orthorhombic Ba2ScO5B (Pnma, No. 62)
functional: DFT (r2SCAN)
net spin moment: 0.00 μ_B/atom

palmierite-type barium orthovanadate
functional: DFT (r2SCAN)
net spin moment: 0.00 μ_B/atom

orthorhombic LiMgPO4 (lithium magnesium phosphate) (Cmcm, No. 63)
functional: DFT (r2SCAN)
net spin moment: 0.00 μ_B/atom

YAgSi (P-62m)
functional: DFT (r2SCAN)
net spin moment: 0.00 μ_B/atom

HgMoO4 (C2/c)
functional: DFT (r2SCAN)
net spin moment: 0.00 μ_B/atom

tetragonal Cu3Mn4As4 (I-42m, No. 121)
functional: DFT (r2SCAN)
net spin moment: 0.00 μ_B/atom

tetragonal HfBiF7 (P4_2nm, No. 102)
functional: DFT (r2SCAN)
net spin moment: 0.00 μ_B/atom

AuCu3-type UGe3
functional: DFT (r2SCAN)
net spin moment: 0.00 μ_B/atom

hexagonal Cu5Yb (P6/mmm, No. 191)
functional: DFT (r2SCAN)
net spin moment: 0.00 μ_B/atom

orthorhombic Ni2LaAsN (Cmcm, No. 63)
functional: DFT (r2SCAN)
net spin moment: 0.00 μ_B/atom

cubic Ru2MoSc (Fm-3m, No. 225)
functional: r2SCAN+rVV10
net spin moment: 0.00 μ_B/atom

Ge3As2 (C2/m)
functional: DFT (r2SCAN)
net spin moment: 0.00 μ_B/atom

hexagonal Ni2La2I (P6_3/mmc, No. 194)
functional: r2SCAN+rVV10
net spin moment: 0.00 μ_B/atom

orthorhombic Al2NiTb (Cmcm, No. 63)
functional: DFT (r2SCAN)
remark: 4f moments left out
net spin moment: 0.00 μ_B/atom
measured: saturation moment per atom 1.75 μB (MgCuAl2 type, polycrystal, 2 K, in 90 kOe field, magnetization)

cubic RuY2Li (Fm-3m, No. 225)
functional: r2SCAN+rVV10
net spin moment: 0.00 μ_B/atom

orthorhombic Th2S3 (thorium sesquisulfide) (Pnma, No. 62)
functional: DFT (PBE)
net spin moment: 0.00 μ_B/atom

PdAsS (P213)
functional: DFT (r2SCAN)
net spin moment: 0.00 μ_B/atom

cotunnite-type calcium hydride (Pnma, No. 62)
functional: DFT (r2SCAN)
net spin moment: 0.00 μ_B/atom

MgIrGa (Pnma)
functional: DFT (PBEsol)
net spin moment: 0.00 μ_B/atom

dhcp lanthanum
functional: DFT (PBE)
net spin moment: 0.00 μ_B/atom

monoclinic zinc tungstate
functional: DFT (r2SCAN)
net spin moment: 0.00 μ_B/atom

trigonal PdLi2Cl6 (P-31m, No. 162)
functional: vdW-DF-cx
net spin moment: 0.00 μ_B/atom

monoclinic TiYO3I (C2/m, No. 12)
functional: DFT (r2SCAN)
net spin moment: 0.00 μ_B/atom

cubic PtBaP (P2_13, No. 198)
functional: r2SCAN+rVV10
net spin moment: 0.00 μ_B/atom